Calculated properties

CuBr₂ in #164 by r2SCAN+rVV10 → magnetic moment per atom 0.33 μB/atom
HfCrSb2 in P-3m1, -1% biaxial strain in the (0001) plane by rSCAN → magnetic moment per atom 0.00 μB/atom
Th₂FeS₅ in #15, spins alternating (001) planes by DFT-PBEsol → magnetic moment per atom 0.00 μB/atom
Cr₅Se₈ in #164, at 2 GPa by DFT-PBE → magnetic moment per atom 1.01 μB/atom